* GeSi7 [Amm2], neutral Si interstitial, 32-atom cell, Si-rich: PBE (remark: doubtful) formation energy 3.6 eV